Calculations on a Ga atom (bonded to 5 O; 3.60 Å from the defect) at an O vacancy holding one H (charge -1; as H on metal; the missing O was bonded to 3 Ga; nearest metals Ga at 1.6 Å, Ga at 1.8 Å, Ga at 2.5 Å, Ga at 3.4 Å and Ga at 3.6 Å) in a-InGaO (In:Ga = 1:5) with HSE06 on r2SCAN geometries (remark: such values missed their lab check; a learned potential made the glass; metals trap two of the electrons, and in HSE06 such forms are almost never as stable as charge +1) yield a NQCC C_Q for Ga-71 of -17.3 MHz.

Calculations on a Ga atom (bonded to 4 O; 3.91 Å from the defect) at interstitial H (charge -1; as H on metal; nearest metals Ga at 1.6 Å, Ga at 2.3 Å, Ga at 2.6 Å, Ga at 3.0 Å and Ga at 3.2 Å) in amorphous Ga-Zn oxide (Ga:Zn = 5:1) with HSE06 on r2SCAN geometries (remark: such values missed their lab check; a learned potential made the glass; usually not the lowest form at this charge) yield a NQCC C_Q for Ga-71 of -21.4 MHz.

With HSE06 on r2SCAN geometries, we obtain for a Ga atom (bonded to 4 O; 1.71 Å from the defect) at an O vacancy (charge +2; the missing O was bonded to 3 Ga; nearest metals Ga at 1.7 Å, Ga at 1.9 Å, Ga at 2.5 Å, Ga at 3.3 Å and Zn at 3.3 Å) in a-GaZnO (Ga:Zn = 2:1) (remark: such values missed their lab check; a learned potential made the glass; includes a lasting rearrangement of the glass) a NQCC C_Q for Ga-71 of 18.0 MHz.